NiRu₂Y₃ (110) [P4/mmm], t_film = 9.5 Å; PBEsol; specific surface energy: 1.66 J/m2
VHf₂N₃ (101̄0) [P3̄m1], t_film = 8.1 Å; HSE12+SOC (remark: doubtful: it includes the strain energy of another functional's geometry); specific surface energy: 2.31 J/m2
Zn₂Rh₂Mg (100) [P4/mbm], t_film = 13.8 Å; r2SCAN+SOC; specific surface energy: 1.62 J/m2
NiNbTi (010) [Ima2], t_film = 9.1 Å; HSE06 (remark: doubtful: it includes the strain energy of another functional's geometry); specific surface energy: 2.41 J/m2
AlAu₂ (001) [Pnma], t_film = 8.9 Å; LDA (remark: doubtful: it includes the strain energy of another functional's geometry); specific surface energy: 1.58 J/m2
TiGeO₄ (100) [C2/m], t_film = 9.3 Å; r2SCAN; specific surface energy: 1.30 J/m2
Ti₃ZrN₂ (010) [Amm2], t_film = 10.4 Å; MACE-MPA-0 (machine-learned potential); specific surface energy: 1.99 J/m2
NbTa₂VC₄ (112̄0) [R3̄m], t_film = 4.6 Å; HSE12 (remark: doubtful: it includes the strain energy of another functional's geometry); specific surface energy: 3.65 J/m2
BeBaPH (112̄0) [P3m1], t_film = 13.9 Å; r2SCAN+D4; specific surface energy: 0.66 J/m2
CrPd3Au [C2/c], (001) surface, 9.0 Å film; PBEsol (remark: not the ground state); specific surface energy: 1.53 J/m2
BaZnGe3 [I4mm], (100) surface, 7.1 Å film; BLYP (remark: doubtful: it includes the strain energy of another functional's geometry); specific surface energy: 0.24 J/m2
KZnP [P63/mmc], (11-20) surface, 10.1 Å film; MACE-MPA-0 (machine-learned potential); specific surface energy: 0.53 J/m2